Computed values

NbFePt2 (space group P4/mmm) by MS-B86bl => formation energy -0.55 eV/atom
In$_2$NP (space group #26) by WC => formation energy -0.08 eV/atom
C$_4$Si$_2$TaW (space group #156) by RPA@r2SCAN => formation energy 0.11 eV/atom
PSb$_3$Y$_4$ (space group #65) by r2SCAN meta-GGA => formation energy -1.49 eV/atom
SSe$_3$Zn$_4$ (space group #8) by vdW-DF2 (remark: doubtful: it includes the strain energy of another functional's geometry) => formation energy -0.74 eV/atom
CaAg5Mg (space group I-4m2) by LAK => formation energy -0.12 eV/atom
CsInS$_2$ (space group #166) by DFT (PBEsol) => formation energy -0.91 eV/atom
KRb₂InF₄ (space group Pm) by DFT-LDA => formation energy -2.58 eV/atom
L21 MnRh$_2$Sn by optB86b-vdW (remark: doubtful: it includes the strain energy of another functional's geometry) => formation energy -0.40 eV/atom
TiRhP (space group P-62m) by DFT (PBEsol) => formation energy -1.21 eV/atom
COSc$_6$Zn$_2$ (space group #225) by AM05 => formation energy -0.96 eV/atom
BrCl$_5$Cs$_2$Ru (space group #107) by DFT (PBEsol) => formation energy -1.31 eV/atom